First-principles data

Compound	Symmetry	Case	Functional	Remark	Result
clean wurtzite ZnO(10-10) surface	-	reaction HfCl3* → HfCl2* + Cl* (further dissociation; following HfCl4 → HfCl3* + Cl*; the grafted Hf is bonded to three O of the surface), in-plane supercell area 1.34 nm²	transition-state theory on r²SCAN+rVV10	not checked against measurements	log10 of the rate constant in s⁻¹ at 100 °C 11.9; log10 of the rate constant in s⁻¹ at 200 °C 12.1; log10 of the rate constant in s⁻¹ at 300 °C 12.2; log10 of the rate constant in s⁻¹ at 400 °C 12.2
monoclinic HfO2	P21/c	W on Hf's site, charge +1, spin 1/2, about C1 symmetry, nucleus: Hf with 7 O at 2.03 to 2.24 Å, 3.3 Å from the atom with the most spin	HSE	hardly checked against measurements for such a metal; the isotropic part lacks core polarization	A_iso(¹⁷⁷Hf) 9.71 MHz; ¹⁷⁷Hf anisotropic hyperfine parameter b (A∥ = a + 2b) 0.47 MHz
zincblende gallium phosphide	-	antimony dopant on a phosphorus site (Sb_{P}), electrically neutral	r²SCAN + T-matrix and Boltzmann transport	this method missed its lab check	lattice thermal conductivity at 300 K for a defect concentration of 1 × 10¹⁷ cm⁻³ 103 W/mK; k_L (300 K, defect conc. 1e18 cm⁻³) 98.2 W/mK; κ_L at 300 K with 1 × 10¹⁹ defects/cm³ 75.0 W/mK; lattice thermal conductivity κ_L (300 K, 1e20 defects/cm³) 41.6 W/mK; phonon thermal conductivity at 300 K and a defect density of 1 × 10²¹ cm⁻³ 18.5 W/mK
single Mn atom on freestanding 1T-PtSe2 monolayer with one Se vacancy in the top Se layer	-	-	RPBE on r²SCAN+rVV10 geometries	the same calculation in r2SCAN+rVV10 missed its lab check	E_ads at the most favorable site, referenced to the isolated atom, positive for binding 3.32 eV; lowest-energy-site energy with respect to an adatom on the pristine monolayer -1.89 eV
amorphous In-Ga-Zn oxide (In:Ga:Zn = 3:1:2)	-	In atom (with a share of the trapped electrons; neighbours O at 2.11, 2.18 and 2.29 Å; nearest metal Zn at 2.67 Å; 4.36 Å from the defect) at interstitial H (charge -1; as a hydroxyl; nearest metals Ga at 2.3 Å, In at 2.7 Å, In at 2.7 Å, Zn at 3.1 Å and In at 3.2 Å)	LAK on r²SCAN geometries	such values missed their lab check, which had only other elements; a learned potential made the glass; metals trap two of the electrons, and in HSE06 such forms are almost never as stable as charge +1; includes a lasting rearrangement of the glass	¹¹⁵In NQCC (C_Q) -380 MHz; EFG asymmetry parameter η 0.71
gaseous YCl3(C2H4)	-	name: trichloro(ethylene)yttrium	ωB97M-V//ωB97X-D3(BJ)	-	Cl 3p character of the orbital vacated on vertical ionization 100 %; r_rms of the orbital vacated on vertical ionisation 2.6 Å
asymmetric 27.8° grain boundary (2 -8 7)/(-10 4 1) (Σ13) in CsCl-type NiAl	-	-	r²SCAN	-	distance from the center of the largest interstitial hole to the nearest nucleus 1.96 Å
gas-phase dissociative electron attachment e⁻ + TaMe4 → TaMe3 + CH3⁻	-	-	B2GP-PLYP-D3(BJ)//ωB97X-D3(BJ)	not checked against measurements; a structure keeps a stray imaginary mode; a ground state's spin is unsure	thermochemical threshold at 0 K 3.09 eV
gaseous Rh(Me-amd)⁻	-	quartet, anion of: (N,N'-dimethylacetamidinato)rhodium	ωB97X-D3(BJ)	a ground state's spin is unsure	centre-to-ligand Rh–N distance 2.279 Å; N–Rh–N angle 59 degrees
Ga/V co-doped tetragonal ZrO2 (P42/nmc) with 6.25% Ga and 6.25% V on the cation sites	-	relaxed lattice parameters and positions (zero stress), one Zr28Ga2V2O64 SQS, no configurational averaging	HSE	not checked against measurements; the tetragonal cell is distorted, and is tetragonal only on average	calculated band gap (counting any defect levels) 4.3 eV
gas-phase reaction Mg(OtBu)2 + NH3 → Mg(NH2)(OtBu) + tBuOH	-	-	CCSD(T)//PBE0-D3(BJ)	not checked against measurements; the saddle lies below the separated products; the reactants first form a complex; the barrier from the reactants' complex may be much higher	ΔH‡ (298 K), one step, relative to separated reactants -35.1 kJ mol⁻¹
cubic carbon (C)	Fd-3m	vacancy–vacancy complex (V_{C}–V_{C}), charge +1, spin 1/2, about Cs symmetry, nucleus: C with 3 C at 1.49 to 1.51 Å, 3.1 Å from the atom with the most spin	PBEsol on HSE06 geometries	may be spin-contaminated	isotropic HFCC for ¹³C -18.5 MHz; b(¹³C) (where A∥ = a + 2b) -7.78 MHz; Voronoi spin population of the atom -0.075 electrons
(001)-oriented silicon with a chemisorbed hydrogen adlayer (2×1 reconstruction)	-	neutral Pb atom on Si's site, A_cell = 2.36 nm²	r²SCAN+rVV10	-	Hirshfeld charge of the Pb atom (in the top atomic layer) 0.15 e; Hirshfeld charge of the Pb atom (in the second atomic layer) 0.08 e; Hirshfeld charge of the Pb atom (in the third atomic layer (between the dimer rows)) 0.08 e; Hirshfeld charge of the Pb atom (in the third atomic layer (under a dimer row)) 0.08 e; Hirshfeld charge of the Pb atom (in the fourth atomic layer (between the dimer rows)) 0.08 e; Hirshfeld charge of the Pb atom (in the fourth atomic layer (under a dimer row)) 0.07 e
the gas-phase ligand exchange WF6 + AlH3 → WHF5 + AlH2F	-	-	transition-state theory with Eckart tunneling on ωB97M-V//ωB97X-D3(BJ)	not checked against measurements; overstated, as the saddle lies below the reactants; the pair may be trapped as a complex	decadic logarithm of the reaction rate constant in cm³ per molecule per second at 100 °C in the high-pressure limit -13.2; decadic logarithm of the reaction rate constant in cm³ per molecule per second at 200 °C in the high-pressure limit -13.0; decadic logarithm of the reaction rate constant in cm³ per molecule per second at 300 °C in the high-pressure limit -12.8; decadic logarithm of the reaction rate constant in cm³ per molecule per second at 400 °C in the high-pressure limit -12.7
*CH3C(CH)NC(CH3)NC(CH2)CH2 → *CH3C(C)NC(CH3)NC(CH2)CH2 + *H over Cu(111)	-	-	RPBE//rev-vdW-DF2	-	E_a from the adsorbed reactant 1.97 eV
amorphous SiO2 bearing 4.1 OH groups per square nanometer	-	Hf atom (in ClHHfO; bonded to O and Cl, and to 3 O of the surface) of the adsorbed product of the step (O)2HfCl2* + H2O → (O)2HfCl(OH)* + HCl (earlier: HfCl4 binds at O-H and loses Cl as HCl, then the grafted group loses Cl as HCl to another O-H), adsorption density 0.69 nm⁻²	r²SCAN ΔSCF on r²SCAN+rVV10 geometries	its lab check passed, but had no case like this; one small patch, and a learned potential made the glass; the surface is metastable, as it has a lower form; its calibration, in a metal, may not carry over; the product may have lower forms; less sure for a transition metal in a compound	Hf 4f7/2 binding energy (referenced to the vacuum level of the adsorbate-free surface, calibrated to one measured line) 23.08 eV